Computed values

| compound | space group | system | functional | γ_(311) for the most stable termination [J/m²] | work function of the most stable (311) termination [eV] |
|---|---|---|---|---|---|
| cubic Laves phase HfW₂ | - | face: (3 1 1) | r2SCAN meta-GGA | 2.54 | 3.79 |
| Zr₅O₂N | C2/c, monoclinic | face: (3 1 1) | r2SCAN meta-GGA | 1.68 | 3.65 |